{"compound": "AuInSc2Se4", "space_group": "P2/m", "method": "DFT-HSE06", "remark": "doubtful: it includes the strain energy of another functional's geometry", "formation enthalpy [eV atom⁻¹]": -1.1}
{"compound": "USrMg2O6", "space_group": "R-3", "method": "MACE-MPA-0 (machine-learned potential)", "formation enthalpy [eV atom⁻¹]": -3.0}